| formula | case | method | remark | closest approach of the molecule's F to any surface Si atom [Å] | closest approach of the molecule's F to any surface H atom [Å] | adsorption-induced elongation of the molecule's longest-stretched Mo-F bond [%] | net charge of the adsorbed molecule by Bader charge analysis [e] |
|---|---|---|---|---|---|---|---|
| β-Si3N4(0001) functionalized with Si-H (6.0 nm⁻²) and NH (6.0 nm⁻²) | MoF6 adsorbed, 1.50 nm² of surface per supercell | r2SCAN+rVV10 | includes a rearrangement of the surface; the adsorbed molecule has a nearly broken bond | 1.62 | 1.70 | 25 | -1.81 |